Computed values

r2SCAN+SOC gives Zr4B2SbS in P-6m2 a cell volume per atom of 17.8 Å³ per atom.
DFT-PBEsol predicts that IrPTi in F-43m has an elastic constant C44 of 92.36 GPa, a Poisson's ratio ν_H in the Hill approximation of 0.343, a longitudinal wave speed c_L in a polycrystal of 5.598 km/s, an aggregate shear-wave velocity V_S of 2.737 km/s and a Debye characteristic temperature from elastic data of 364.9 K.
CAM-B3LYP gives orthorhombic LaO4Ta (-1% uniaxial strain along [010]) a calculated direct band gap of 8.091 eV.
r2SCAN+rVV10 gives TaNb3Rh4In2 in Amm2 (remark: doubtful: it includes the strain energy of another functional's geometry) a formation energy from the elements of -0.41 eV per atom.
DFT-HSE06 predicts that ordered Mg0.75Zn0.25O in Pm-3m (+2% biaxial strain in the (001) plane) has a calculated bandgap energy of 3.82 eV.
DFT-PBEsol predicts that Hf2O6PbSr in Imm2 (-2% uniaxial strain along [001]) (remark: without LO-TO splitting) has a highest phonon wavenumber at q = 0 (without LO–TO splitting) of 808 cm-1.
PBEsol+SOC gives MnO6PdPt2 in Cmmm (remark: not the ground state) a DOS near E_F (about ±0.4 eV) of 0.200 states/eV per atom, a largest local magnetic moment (spin contribution) of 4.366 μ_B and a largest single-atom μ_orb (magnitude) of 0.017 μ_B.
optB86b-vdW+SOC gives AuNi2Zn3 in P4/mmm a DOS near E_F (about ±0.2 eV) of 0.414 states/eV per atom.